CuPb2As3 (No. 9) (+1.5% (010) biaxial strain) was studied in r²SCAN, where its atomic volume equals 28.0 Å³/atom.
Within r²SCAN, MgCdZn2S4 (No. 8) (+2.4% (001) biaxial strain) is found to have a total (electronic + ionic) dielectric constant of 8.4.
WSe3 (No. 204) was studied in HSE, where its atomic volume equals 21.8 Å³/atom.
TlCu2InCl6 (No. 148) was studied in PET-OMat-S (machine-learned potential), where its compression modulus equals 19 GPa.